{"compound": "freestanding ZrO₂ membrane with (110) faces and 12 cation layers, derived from the polar oIII polymorph (Pca2_1)", "system": "c as the polar axis, unpassivated", "method": "one-shot HSE06 on r2SCAN+rVV10 orbitals and geometries", "remark": "not checked against measurements", "surface energy (mean of both faces) [J/m²]": 1.53, "energy relative to the bulk monoclinic (P21/c) phase [meV per cation]": 358.8, "energy of the crystal that it was cut from relative to the bulk monoclinic (P21/c) phase [meV per cation]": 62.4}
{"compound": "a free-standing (001) film of 6 cation layers cut from monoclinic (P21/c) HfO2", "system": "bare", "method": "r2SCAN on r2SCAN+rVV10 geometries", "remark": "not checked against measurements", "surface energy (mean of both faces) [J/m²]": 1.77, "energy relative to the bulk monoclinic (P21/c) phase [meV per cation]": 484.7, "magnitude of the difference between its faces' vacuum levels [eV]": 0.00}
{"compound": "a free-standing (11-20) film of 10 cation layers cut from wurtzite (P63mc) AlN", "system": "with 4 H2O taken up on each face per 27 Å² cell", "method": "r2SCAN+rVV10", "remark": "this method missed its lab check", "surface energy (mean of both faces, relative to the crystal and free H2O at 0 K) [J/m²]": -2.38, "energy change from the bare film (per H2O taken up, negative if favorable) [eV]": -2.133}
{"compound": "CuAl(310) surface", "space_group": "C2/m, monoclinic", "system": "outer planes as cut: Al/Cu/Al/Cu at depths of 0.0/0.3/0.7/0.9 Å, axes: 12.1 × 4.1 × 6.9 Å", "method": "rev-vdW-DF2", "remark": "not checked against measurements", "surface energy (at mid-range chemical potentials) [J/m²]": 1.58, "surface energy (Al-poor limit) [J/m²]": 1.59, "surface energy (Al-rich limit) [J/m²]": 1.56}
{"compound": "freestanding Hf₀.₅Zr₀.₅O₂ membrane with (011) faces and 8 cation layers, derived from the polar oIII polymorph (Pca2_1)", "system": "polarized along c, alternating planes of hafnium and zirconium, ion pairs added at 1 per 37 Å², Cl⁻ on the positive face and H⁺ on the negative face", "method": "r2SCAN+rVV10", "remark": "not checked against measurements", "surface energy (mean of both faces, relative to the crystal and free HCl at 0 K) [J/m²]": 1.30, "energy relative to the bulk monoclinic (P21/c) phase and free HCl at 0 K [meV per cation]": 420.3, "energy of the crystal that it was cut from relative to the bulk monoclinic (P21/c) phase [meV per cation]": 38.7}
{"compound": "substrate-free ultrathin film of anatase-type TiO₂ (parent space group I41/amd, (112) orientation, 6 cation layers)", "system": "H₂O coverage of 3 per 29 Å² on each side", "method": "r2SCAN on r2SCAN+rVV10 geometries", "remark": "the same calculation in r2SCAN+rVV10 missed its lab check", "surface energy (mean of both faces, relative to the crystal and free H2O at 0 K) [J/m²]": -0.63, "energy change from the bare film (per H2O taken up, negative if favorable) [eV]": -0.982}
{"compound": "zirconium disilicide(111) surface", "space_group": "Cmcm, orthorhombic", "system": "outer planes as cut: Si/Zr/Zr/Si at depths of 0.0/0.1/0.9/1.0 Å, axes: 3.7 × 14.8 × 3.7 Å", "method": "rev-vdW-DF2", "remark": "not checked against measurements", "surface energy (at mid-range chemical potentials) [J/m²]": 1.89, "surface energy (Si-poor limit) [J/m²]": 1.87, "surface energy (Si-rich limit) [J/m²]": 1.91}
{"compound": "diplatinum silicide(213) surface", "space_group": "I4/mmm, tetragonal", "system": "outer planes as cut: Pt/Pt/Si/Pt at depths of 0.0/0.7/1.0/1.3 Å, axes: 4.0 × 4.0 × 6.0 Å", "method": "r2SCAN+rVV10//rev-vdW-DF2", "remark": "not checked against measurements", "surface energy (at mid-range chemical potentials) [J/m²]": 2.34}